First-principles data

Within PBEsol, tetragonal CsNaTe (space group P4/nmm) is found to have a conduction-band effective mass of 0.26 m_0.
Within PBE+D3(BJ), SbSBr (space group Pnma) (-2% biaxial strain in the (010) plane) is found to have a conduction-band effective mass of 0.37 m_0.
Within PBEsol, a sheet of W2MoS6 (+2.4% uniaxial strain along a shortest lattice vector) is found to have a conduction-band effective mass of 0.37 m_0.
hexagonal BN (+2% biaxial strain in the (0001) plane, other dimensions held) was studied in LDA, where its conduction-band effective mass equals 0.49 m_0.
Within TPSS, LuH3O3 (space group P63) (+3% biaxial strain in the (11-20) plane) (remark: doubtful: the cell may not be fully relaxed) is found to have a conduction-band effective mass of 0.45 m_0.
Within SCAN, rhombohedral ZrLi8O6 (space group R-3) (remark: doubtful) is found to have a conduction-band effective mass of 1.91 m_0.
Within r2SCAN, cubic TaKO3 (-1% biaxial strain in the (001) plane) is found to have a conduction-band effective mass of 0.41 m_0. When unstrained TaKO3 (perovskite, Pm-3m) is measured, the electron mass is 0.69 m_e.
Within r2SCAN, trigonal Hf2GeO6 (space group P-3m1) (remark: doubtful) is found to have a conduction-band effective mass of 0.98 m_0.
Within PBE+D3(BJ), tetragonal CdSnO2 (space group P4mm) is found to have a conduction-band effective mass of 0.36 m_0.
AlSb (space group F-43m) was studied in r2SCAN+D4, where its conduction-band effective mass equals 0.31 m_0. As measured, it has an electron mass of 0.39 m_e (zincblende, X minimum).
monoclinic ordered Ta1.5Nb0.5O5 (space group Pm) was studied in vdW-DF-C09, where its conduction-band effective mass equals 0.54 m_0.
ScInAl2As4 (space group P3m1) (-1.5% biaxial strain in the (0001) plane) was studied in LDA, where its conduction-band effective mass equals 1.06 m_0.
YScTa2O8 (space group P2) was studied in PBEsol (remark: doubtful), where its conduction-band effective mass equals 1.75 m_0.
Ga2Al2PAs3 (space group Cm) was studied in PBEsol, where its conduction-band effective mass equals 0.09 m_0.
Within PBE+U, BeZnS2 (space group R3m) is found to have a conduction-band effective mass of 0.41 m_0.
Within PBE, CuAu-I Al0.5In0.5As (+2.4% biaxial strain in the (001) plane, other dimensions held) is found to have a conduction-band effective mass of 0.04 m_0.
Within LDA, tetragonal Zr2LaNaO6 (space group P4/mmm) is found to have a conduction-band effective mass of 0.60 m_0.
rhombohedral AlFeBi2O6 (space group R3) (+2.25% shear strain between [1-100] and [0001]) was studied in PBEsol (remark: doubtful), where its conduction-band effective mass equals 5.19 m_0.
Within mBJ, Cd4SeTe3 (space group Cm) is found to have a conduction-band effective mass of 0.16 m_0.
A two-dimensional crystal of CuI was studied in PBEsol, where its conduction-band effective mass equals 0.34 m_0.
scheelite-type TcAgO4 (space group I4_1/a) (+3% uniaxial strain along [001], other dimensions held) was studied in PBE, where its conduction-band effective mass equals 1.08 m_0.
Within LDA, GeSi2 (space group P-3m1) is found to have a conduction-band effective mass of 0.26 m_0.
triclinic MnCuO2 (space group P-1) (+2.4% biaxial strain in the (100) plane) was studied in vdW-DF-cx, where its conduction-band effective mass equals 0.94 m_0.
Within PBEsol, rhombohedral FeBi2ScO6 (space group R3) (+1% biaxial strain in the (0001) plane) (remark: doubtful) is found to have a conduction-band effective mass of 3.66 m_0.